When an Os substitutional on In (Os(In)) in bixbyite indium oxide (In site, CN = 6 (O), d_avg = 2.19 Å, M = 2 μB (q = +3), 3 μB (q = +2), metastable at q = +2) is calculated with hybrid DFT (HSE06) (remark: such values missed their lab check), the ΔE_rel at q = +3, initial geometry q = +2 is 0.97 eV, the mean number of phonons emitted (Huang–Rhys factor) on relaxing in charge state +3 from the charge +2 geometry is 26, the accepting-mode phonon energy ħΩ for charge state +3, along the +3/+2 configuration coordinate is 33 meV, the ΔE_rel at q = +2, initial geometry q = +3 is 1.12 eV, the mean number of phonons emitted (Huang–Rhys factor) on relaxing in charge state +2 from the charge +3 geometry is 29 and the accepting-mode phonon energy ħΩ for charge state +2, along the +3/+2 configuration coordinate is 34 meV.
We ran DFT (PBEsol) on antisite disorder in RuAl (space group Pm-3m) (long-range order parameter 0.51, where 1 is ordered and 0 random, begun with parallel moments) (remark: relaxed without spin) and found that its ρ is 7.80 g/cm3 and its volume dilatation referred to a perfect lattice of as many sites (uncertain by no less than 0.5 percentage points) is 3.4 %.
We ran rev-vdW-DF2 on the band of the C-C stretch of CH3 bonded to C (mixed with the N-C stretch of CH3 bonded to N; the higher in wavenumber of 2 such; one mode per cell) at the reacting site before the step (O)2Hf(NEtMe)2* + H2O → (O)2Hf(NEtMe)(OH)* + HNEtMe (earlier: Hf(NEtMe)4 binds at O-H and loses NEtMe as HNEtMe, then the grafted group loses NEtMe as HNEtMe to another O-H) on OH-terminated amorphous SiO2 (4.1 OH nm⁻²) (1.5 nm² supercell) (remark: one small patch, and a learned potential made the glass) and found that its ⟨d⟩ of the stretching bonds is 1.524 angstrom.
When Ni diffusion by exchange with a vacancy in vanadium aluminum carbide (space group P63/mmc, hexagonal) (substitutional on the Al site, paired with V_Al) is calculated with DFT (r2SCAN), the m_Ni at the TS is 0.33 Bohr magnetons, the transition-state relaxation volume is -2.0 Å³, the minimum Ni-Al distance at the transition state is 2.36 angstrom and the minimum Ni-V distance at the transition state is 2.41 angstrom.
When a rutile-type GeO2(110) slab with 1.9 HF per nm² adsorbed on its originally bare surface (surface unit cell of 1.07 nm²) is calculated with r²SCAN+rVV10 (remark: from a provisional projection; sensitive to the slab's thickness), the average ICOHP of the F-Ge bonds for added F coordinated to 1 Ge is -6.92 eV and the ICOBI bond index of the F–Ge bonds, averaged over added F with Ge coordination number 1 is 0.58.
When the reaction Se-Se + HCl → Se-Cl + H-Se of one molecule with one Se-Se bond in As2Se3 in non-crystalline form (at one 2.35 Å bond picked for a low transition state and for a low product, with the attacked Se bonded to 1 Se and 1 As, and the leaving Se to 1 Se and 1 As at an angle of 92° to the bond, in the product) is calculated with r²SCAN+rVV10 (remark: a learned potential made the glass), the interatomic distance between the attacked and leaving selenium atoms is 5.67 angstrom, the interatomic distance from the attacked Se center to the Cl of the reacting molecule is 2.29 angstrom, the separation between the incoming molecule's Cl and the transferred H is 2.83 angstrom and the distance between the leaving-group selenium and the transferring hydrogen is 1.48 angstrom.
We ran r²SCAN ΔSCF on r²SCAN+rVV10 geometries on a surface Ga atom (bonded to 3 N, and to C of the adsorbate; 0.1 Å above the adsorbate-free surface's top heavy atom) beside intact adsorbed AlEt3 on clean GaN(10-10) slab (coverage = 1.01/nm2) (remark: its lab check passed, but had no case like this; at best metastable, as a reacted form is lower) and found that its XPS chemical shift of Ga 2p3/2 from the substrate component is 0.16 eV, its initial-state contribution to the Ga 2p3/2 core-level shift relative to the substrate peak is 0.10 eV and its Ga 2p3/2 core-level shift from the substrate line (final-state part only) is 0.06 eV.
When an O atom (bonded to 2 In and 2 Zn at 1.96 to 2.22 Å) in amorphous In-Zn mixed oxide with a molar In-to-Zn ratio of 1:1 (quenched structure 6, no defects) is calculated with HSE06 on r²SCAN geometries (remark: such values missed their lab check; a learned potential made the glass; the sign means little, as η is near 1), the nuclear quadrupole coupling constant C_Q of ¹⁷O is 2.09 MHz.
We ran DFT (PBEsol) on the band of the C-C stretch of CH bonded to two C and Co (the lower in wavenumber of 2 such; one mode per cell) at the reacting site after the step CoCp(CO)2 → Co(C5H5)(CO)* + CO* on pristine Ru(0001) (1.0 nm² supercell) (remark: such values missed their lab check in r2SCAN+rVV10; the product may have lower forms) and found that its harmonic frequency ω is 1117 1/cm.
When the Zn–vacancy pair moving on the Ag sublattice in fcc silver (path: the lowest for long-range travel) is calculated with RPBE (remark: a rival form or path lies close; the same calculation in PBEsol missed its lab check), the volume of migration, defined as +∂E_m/∂p is 3.1 Å³, the minimum ∂E_m/∂ε_biax over orientations, (111) plane, tensile strain positive is -20 meV/%, the maximum ∂E_m/∂ε_biax over orientations, (111) plane, tensile strain positive is -5 meV/%, the (∂E_m/∂ε)_min over orientations, uniaxial stress along [100], tension positive is -37 meV/% and the maximum strain derivative of the migration barrier over orientations, uniaxial stress along [100] (tensile strain positive) is 15 meV/%.
When a Zn atom (bonded to 5 O; 3.48 Å from the defect) at an O vacancy (charge 0; the missing O was bonded to 1 In, 1 Ga and 1 Zn; nearest metals Ga at 1.7 Å, Zn at 1.9 Å, In at 2.4 Å, Zn at 3.0 Å and Zn at 3.5 Å) in amorphous oxide with a metal composition of In:Ga:Zn = 4:2:3 is calculated with LAK on r²SCAN geometries (remark: such values missed their lab check; a learned potential made the glass; the sign means little, as η is near 1), the ⁶⁷Zn quadrupolar coupling constant C_Q is -7.2 MHz.
When a Cr substitutional on Ti (Cr(Ti)) in tetragonal strontium titanate (spin state with total moment 1 μB for defect charge +1 and 2 μB for defect charge 0) is calculated with DD-r²SCAN + one-dimensional multiphonon theory with HSE06 coupling (remark: the carrier changes its orbital on the way; depends on the cell's size; may include a distortion of the host itself; from an extrapolated curve; such values missed their lab check badly, and real capture can be far faster), the hole trapping cross-section at room temperature, direct multiphonon mechanism, trap charge 0 before capture is 8.8e-15 cm².
We ran DFT (r2SCAN) on a Ga atom (bonded to 5 O; 3.42 Å from the defect) at an O vacancy holding two H (charge 0; as two H on metals; the missing O was bonded to 2 Ga and 2 Zn; nearest metals Ga at 2.2 Å, Ga at 2.4 Å, Zn at 2.5 Å, Zn at 2.6 Å and Ga at 3.6 Å) in amorphous Ga-Zn mixed oxide with a molar Ga-to-Zn ratio of 2:1 (remark: such values missed their lab check; a learned potential made the glass) and found that its ⁷¹Ga C_Q is -14.5 MHz and its η (EFG) is 0.79.
We ran hybrid DFT (HSE06) on a Be–S defect pair (Be(Al)–S(N)) in 2H-aluminum nitride (charge +1, spin 1/2, about Cs symmetry, nucleus: N with 4 Al at 1.89 to 1.90 Å, 2.89 Å from the atom with the most spin, mean of 2 alike) and found that its l = 1 component of the spin population in the atom's PAW sphere is 0.033 electrons.
When the reaction Si2H6* → SiH3SiH2* + H* on Si-terminated IrSi(011) (axes b < a < c) precovered with 7.6 Si per nm² (1.57 nm² surface supercell) is calculated with optB88-vdW//rev-vdW-DF2 (remark: the same calculation in rev-vdW-DF2 missed its lab check on clean surfaces' barriers), the activation energy from the adsorbed reactant is 0.21 eV, the reverse reaction barrier with respect to separately adsorbed products is 1.24 eV and the E_a,app (from the gas-phase reactant) is -0.30 eV.
We ran r²SCAN on r²SCAN+rVV10 geometries on the reaction Si-O + HBr → Si-Br + H-O of one molecule with one Si-O bond in organosilicate glass (SiCOH) with CH3/Si = 1/3 (Si30C10O55H30 model) (for cleavage of one 1.62 Å bond selected for a low transition-state energy, where the attacked Si has 4 O neighbors and the departing O has 2 Si neighbors, with an Si–O–Si angle of 122°) (remark: not checked against measurements; the glass is a bond-switching model) and found that its energy of the unreacted molecule adjacent to the bond vs. the isolated molecule and guest-free glass is -0.22 eV.